Computed values

## monoclinic C12Cl8N4S2 (space group C2/m)
r²SCAN+rVV10 results
calculated smallest direct gap: 0.188 eV

## monoclinic Al4N3P (space group Cm)
HSE results
calculated smallest direct gap: 1.337 eV

## C6H5N3OS (space group P21), at 4 GPa
MGGAC results
calculated smallest direct gap: 2.872 eV

## rhombohedral PbInAsSe (space group R3m)
TASK results
calculated smallest direct gap: 1.524 eV

## trigonal In3Al3P2As4 (space group P3m1)
evGW0@r²SCAN results
calculated smallest direct gap: 1.478 eV
median energy of the optical transitions: 4.947 eV

## orthorhombic CF4 (space group Cmc21)
rMS-RPBEl results
calculated smallest direct gap: 10.42 eV

## Hg3Zn3SSe5 (space group P3m1), on the lattice of Hg3Cd3SSe5
TASK results
calculated smallest direct gap: 0.598 eV

## orthorhombic strontium lead antimonide (Sr2PbSb2) (space group Cmc21)
HSE results
calculated smallest direct gap: 0.937 eV